[DFT (PBEsol)] orthorhombic NbMo (No. 65), neutral Nb-on-Mo antisite defect (Nb_Mo), -1.5% biaxial strain in the (100) plane, 32-atom supercell: density of electronic states g(E) within roughly 0.4 eV on either side of the Fermi level = 0.677 states/eV per atom
[BLYP] zincblende CuO, N incorporated on the O sublattice (N_O), x_N = 12.5%: density of electronic states g(E) within roughly 0.4 eV on either side of the Fermi level = 1.002 states/eV per atom
[r²SCAN+SOC] HfTi7Si8 (Pm), neutral Ti vacancy (site 1 of 7), 32-atom cell: density of electronic states g(E) within roughly 0.4 eV on either side of the Fermi level = 0.444 states/eV per atom
[DFT-LDA] fluorite-type LuH2 (Fm-3m), neutral Lu interstitial, 24-atom cell (remark: doubtful): density of electronic states g(E) within roughly 0.4 eV on either side of the Fermi level = 0.316 states/eV per atom
[r2SCAN meta-GGA] orthorhombic Al3InPAs2Sb (No. 38): density of electronic states g(E) within roughly 0.4 eV on either side of the Fermi level = 0.345 states/eV per atom, ΔH_mix relative to In4PAs2Sb (Cmmm) and Al4PAs2Sb (Cmmm) = 20.99 meV/atom
[DFT (PBEsol)] Cu2AlSn (P-6m2) (remark: doubtful): density of electronic states g(E) within roughly 0.4 eV on either side of the Fermi level = 0.330 states/eV per atom
[MS2] monoclinic HfInC2 (No. 10): density of electronic states g(E) within roughly 0.4 eV on either side of the Fermi level = 0.413 states/eV per atom
[r2SCAN meta-GGA] monoclinic Nb3Ni8 (No. 12): density of electronic states g(E) within roughly 0.4 eV on either side of the Fermi level = 0.545 states/eV per atom
[r2SCAN meta-GGA] tetragonal KCu4Se3 (No. 123), neutral K vacancy (V_K), supercell size: 32 atoms: density of electronic states g(E) within roughly 0.4 eV on either side of the Fermi level = 0.538 states/eV per atom
[DFT-LDA] rocksalt ScN: density of electronic states g(E) within roughly 0.4 eV on either side of the Fermi level = 0.042 states/eV per atom
[r2SCAN meta-GGA] monoclinic In5N2As3 (No. 8): density of electronic states g(E) within roughly 0.4 eV on either side of the Fermi level = 0.125 states/eV per atom
[DFT-LDA] rhombohedral ScGeSbTe4 (No. 160): density of electronic states g(E) within roughly 0.4 eV on either side of the Fermi level = 0.157 states/eV per atom
[LDA (VWN)] rhombohedral Ta3C2N (No. 155): density of electronic states g(E) within roughly 0.4 eV on either side of the Fermi level = 0.614 states/eV per atom
[r2SCAN meta-GGA] rhombohedral Si7C (No. 146): density of electronic states g(E) within roughly 0.4 eV on either side of the Fermi level = 0.111 states/eV per atom
[PBE+D3(BJ)] trigonal HfPt2SeTe5 (No. 156): density of electronic states g(E) within roughly 0.4 eV on either side of the Fermi level = 0.323 states/eV per atom
[PBE+SOC] orthorhombic Pt2Pd2GeSn (No. 47), In incorporated on the Pd sublattice (In_Pd), x_In = 25%: density of electronic states g(E) within roughly 0.4 eV on either side of the Fermi level = 0.391 states/eV per atom